Computed values

Task: estimate the DFT (PBEsol) result for InAlPAs (space group Pm, monoclinic) (uniaxially strained by +3% along [010], zero transverse strain).
Answer: conduction-band effective mass 0.07 m₀